DFT results

## LaGaO3 (Pm-3m)
r2SCAN meta-GGA results
vibrational frequency with the highest IR intensity: 269 cm-1
integrated IR intensity (strongest peak): 1879 km/mol
total IR intensity: 4458 km/mol
highest longitudinal-optic (LO) polar mode frequency: 716 cm-1

## layered LiRhO₂
r2SCAN meta-GGA results
vibrational frequency with the highest IR intensity: 486 cm-1
integrated IR intensity (strongest peak): 1558 km/mol
total IR intensity: 2726 km/mol
highest longitudinal-optic (LO) polar mode frequency: 627 cm-1

## double perovskite Ba₂TmRuO₆
r2SCAN and HSE06 results
vibrational frequency with the highest IR intensity: 535 cm-1
integrated IR intensity (strongest peak): 6415 km/mol
total IR intensity: 12591 km/mol
highest longitudinal-optic (LO) polar mode frequency: 716 cm-1

## wolframite-type GaTaO4 (P2/c)
r2SCAN meta-GGA results
vibrational frequency with the highest IR intensity: 591 cm-1
integrated IR intensity (strongest peak): 1276 km/mol
total IR intensity: 6797 km/mol
highest longitudinal-optic (LO) polar mode frequency: 820 cm-1

## tetragonal SrZnPF (#129)
r2SCAN meta-GGA results
vibrational frequency with the highest IR intensity: 206 cm-1
integrated IR intensity (strongest peak): 939 km/mol
total IR intensity: 1648 km/mol
highest longitudinal-optic (LO) polar mode frequency: 387 cm-1

## trigonal yttrium copper telluride (YCuTe₂) (#156)
r2SCAN+rVV10 and r2SCAN results
vibrational frequency with the highest IR intensity: 134 cm-1
integrated IR intensity (strongest peak): 406 km/mol
total IR intensity: 782 km/mol
highest longitudinal-optic (LO) polar mode frequency: 205 cm-1

## Sr2CaPN (P4/mmm)
r2SCAN meta-GGA results
vibrational frequency with the highest IR intensity: 320 cm-1
integrated IR intensity (strongest peak): 2225 km/mol
total IR intensity: 5680 km/mol
highest longitudinal-optic (LO) polar mode frequency: 442 cm-1

## orthorhombic KY(SeO₃)₂ (#62)
r2SCAN meta-GGA results
vibrational frequency with the highest IR intensity: 705 cm-1
integrated IR intensity (strongest peak): 1603 km/mol
total IR intensity: 5777 km/mol
highest longitudinal-optic (LO) polar mode frequency: 878 cm-1

## SrZnTi2O6 (C2/c)
r2SCAN meta-GGA results
vibrational frequency with the highest IR intensity: 571 cm-1
integrated IR intensity (strongest peak): 2562 km/mol
total IR intensity: 10013 km/mol
highest longitudinal-optic (LO) polar mode frequency: 889 cm-1

## monoclinic strontium iron nitride (Sr₂FeN₂) (#12)
r2SCAN and HSE06 results
vibrational frequency with the highest IR intensity: 545 cm-1
integrated IR intensity (strongest peak): 1377 km/mol
total IR intensity: 3702 km/mol
highest longitudinal-optic (LO) polar mode frequency: 674 cm-1

## rhombohedral Sc(H₂PO₄)₃ (#161)
r2SCAN meta-GGA results
vibrational frequency with the highest IR intensity: 3380 cm-1
integrated IR intensity (strongest peak): 3474 km/mol
total IR intensity: 21428 km/mol
highest longitudinal-optic (LO) polar mode frequency: 3508 cm-1

## cubic sodium tin antimonide (Na₈SnSb₄) (#227)
r2SCAN+rVV10 and r2SCAN results
vibrational frequency with the highest IR intensity: 147 cm-1
integrated IR intensity (strongest peak): 1200 km/mol
total IR intensity: 1798 km/mol
highest longitudinal-optic (LO) polar mode frequency: 204 cm-1

## monoclinic Ca₂Ag₃AsO₆ (#12)
r2SCAN meta-GGA results
vibrational frequency with the highest IR intensity: 543 cm-1
integrated IR intensity (strongest peak): 2546 km/mol
total IR intensity: 7032 km/mol
highest longitudinal-optic (LO) polar mode frequency: 682 cm-1

## BaAu2O4 (I41/a)
r2SCAN meta-GGA results
vibrational frequency with the highest IR intensity: 606 cm-1
integrated IR intensity (strongest peak): 1143 km/mol
total IR intensity: 2941 km/mol
highest longitudinal-optic (LO) polar mode frequency: 669 cm-1

## trigonal calcium silver aluminum fluoride (CaAgAlF₆) (#163)
r2SCAN meta-GGA results
vibrational frequency with the highest IR intensity: 573 cm-1
integrated IR intensity (strongest peak): 886 km/mol
total IR intensity: 2533 km/mol
highest longitudinal-optic (LO) polar mode frequency: 663 cm-1

## orthorhombic calcium ruthenium oxide (Ca₂RuO₄) (#61)
PBEsol+U results
vibrational frequency with the highest IR intensity: 516 cm-1
integrated IR intensity (strongest peak): 1801 km/mol
total IR intensity: 6658 km/mol
highest longitudinal-optic (LO) polar mode frequency: 709 cm-1